First-principles data

| compound | symmetry | method | remark | mixing energy relative to Li4BaBi2 and Li4BaSb2 in the R-3m structure [meV per atom] |
|---|---|---|---|---|
| Li4BaBiSb | P2/m | DFT-LDA | doubtful: it includes the strain energy of another functional's geometry | 0.940 |